The point defect Ag_Zn in ZnInGaO4 (indium gallium zinc oxide) (space group R3m) (modeled as ordered, q = +1 defects at 1E20/cm³, no phonon scattering by electrons or holes) was studied in r2SCAN + T-matrix and Boltzmann transport (remark: this method missed its lab check on dopants that give free carriers; the real, disordered material conducts heat much less well), where its average phonon-defect scattering rate at 0.5 THz due to the mass difference only equals 0.0023 ns⁻¹, its average phonon-defect scattering rate at 1 THz due to the mass difference only equals 0.044 ns⁻¹, its average phonon-defect scattering rate at 1.5 THz due to the mass difference only equals 0.31 ns⁻¹, its average phonon-defect scattering rate at 2 THz due to the mass difference only equals 1.6 ns⁻¹, its average phonon-defect scattering rate at 3 THz due to the mass difference only equals 19 ns⁻¹ and its average phonon-defect scattering rate at 4 THz due to the mass difference only equals 30 ns⁻¹.